{"formula": "lithium nickel hydride Li2NiH6", "sg": "Fm-3m", "xc": "r2SCAN meta-GGA", "first-neighbor distance r(Ni–H) [angstrom]": 1.48, "first-neighbor distance r(Li–H) [angstrom]": 2.26}
{"formula": "palladium platinum antimonide Pd5PtSb2", "sg": "Pbam", "xc": "r2SCAN meta-GGA", "ħω_p [eV]": 3.93, "root mean square (RMS) electron velocity on the Fermi surface [×10⁵ m/s]": 3.34, "λ × ρ0 [×10⁻¹⁶ Ω m²]": 12.5, "lowest free-carrier plasma energy [eV]": 3.82, "maximum plasma frequency [eV]": 4.14, "figure of merit ρλ along the optimal transport axis [×10⁻¹⁶ Ω m²]": 11.1}
{"formula": "manganese iron zinc carbide Mn2FeZnC", "sg": "P4/mmm", "xc": "r2SCAN meta-GGA", "stiffness coefficient c11 [GPa]": 271, "stiffness coefficient c12 [GPa]": 53.8, "stiffness coefficient c13 [GPa]": 70.3, "stiffness coefficient c33 [GPa]": 273, "stiffness coefficient c44 [GPa]": 62.1, "stiffness coefficient c66 [GPa]": 58.6}
{"formula": "AuSc6Se3S2", "sg": "C2/m", "xc": "r2SCAN meta-GGA", "density of electronic states at εF [per eV per atom]": 0.41}
{"formula": "intermetallic Zr3Ir2In3", "sg": "P-62m", "xc": "r2SCAN meta-GGA", "stiffness coefficient c11 [GPa]": 221, "stiffness coefficient c12 [GPa]": 105, "stiffness coefficient c13 [GPa]": 102, "stiffness coefficient c33 [GPa]": 175, "stiffness coefficient c44 [GPa]": 79.4}
{"formula": "uranium titanium silicide U2Ti3Si4", "sg": "P21/c", "xc": "r2SCAN meta-GGA", "magnetisation μ0M [T]": 0.035, "spin polarization at EF [%]": 1}
{"formula": "(S8)3(PBr3)", "sg": "R3m", "xc": "r2SCAN+rVV10", "phosphorus 3p occupation number per atom": 2.7, "sulfur 3p occupation number per atom": 4.1, "bromine 4p occupation number per atom": 5.2, "occupied Br 4p band center relative to the valence band maximum [eV]": -2.68}
{"formula": "LiFr2AsO4", "sg": "Cmc21", "xc": "r2SCAN meta-GGA", "V/N [Å³/atom]": 20}
{"formula": "intermetallic Zr3NiPt2Zn3", "sg": "P-62m", "xc": "r2SCAN meta-GGA", "zirconium 4d density of states at the Fermi energy per eV per zirconium atom": 0.99, "nickel 3d density of states at the Fermi energy per eV per nickel atom": 0.44, "platinum 5d density of states at the Fermi energy per eV per platinum atom": 0.16, "zinc 3d density of states at the Fermi energy per eV per zinc atom": 0.013}
{"formula": "C14H14ClN3O", "sg": "P-1", "xc": "r2SCAN+rVV10", "first-neighbor distance r(H–N) [angstrom]": 1.01, "first-neighbor distance r(C–H) [angstrom]": 1.08, "first-neighbor distance r(C–N) [angstrom]": 1.16, "first-neighbor distance r(C–O) [angstrom]": 1.25, "shortest C–C bond length [angstrom]": 1.38, "first-neighbor distance r(C–Cl) [angstrom]": 1.74}
{"formula": "AlGeTe3", "sg": "P-31m", "xc": "r2SCAN+rVV10", "B/G ratio": 1.74, "longitudinal sound velocity [km/s]": 3.08, "speed of sound (transverse waves) [km/s]": 1.76, "mean sound speed [km/s]": 1.95, "Debye temp. [K]": 188, "κ_min [W/(m·K)]": 0.38}
{"formula": "lithium manganese hydride Li2MnH5", "sg": "Pmn21", "xc": "HSE06 hybrid DFT", "theoretical E_gap [eV]": 1.5}